Calculated properties

At the PBEsol, at the excited state's structure level, CaN$_7$Si$_4$Y (P6$_3$) shows a depth of Ce³⁺'s 5d level below the conduction band of 0.59 eV.

At the PBEsol, at the excited state's structure level, Ca2(PF6)2ClF (P-1) shows a depth of Ce³⁺'s 5d level below the conduction band of 1.64 eV.